First-principles data

Task: estimate the r²SCAN+rVV10 result for a vacuum-separated HfO₂ (111) slab containing 5 cation planes and constructed from the non-centrosymmetric orthorhombic structure (space group Pca2_1) (polar along c, peroxide formed by adding 4 O to each face of the 45 Å² cell) (remark: not checked against measurements; the relaxation didn't fully converge; without spin, though a triplet is lower in r2SCAN+rVV10).
Answer: relative polar displacement (film center/bulk, along P_bulk) 107 %, abs. IP polar displacement, cations vs. anions, film center 0.233 Å and u_cation − u_anion at the slab center, projected on the normal pointing to the positive face 0.204 Å

Task: estimate the r²SCAN+rVV10 result for a free-standing (001) film of 2 cation layers cut from polar orthorhombic (Pca21) ZrO2 (polar axis c, with 2 H2O taken up on each face per 27 Å² cell) (remark: not checked against measurements; it may have no barrier to the lower form; only metastable).
Answer: relative polar displacement (film center/bulk, along P_bulk) 28 %, abs. IP polar displacement, cations vs. anions, film center 0.057 Å and u_cation − u_anion at the slab center, projected on the normal pointing to the positive face 0.082 Å

Task: estimate the r²SCAN+rVV10 result for a free-standing (0001) film of 6 cation layers cut from wurtzite (P63mc) ZnO (2×2 cell, with 3 × (NH2⁻ added on the positive face and H⁺ added on the negative face) per 36 Å² cell) (remark: not checked against measurements; the relaxation didn't fully converge).
Answer: relative polar displacement (film center/bulk, along P_bulk) 114 %, abs. IP polar displacement, cations vs. anions, film center 0.000 Å and u_cation − u_anion at the slab center, projected on the normal pointing to the positive face 0.713 Å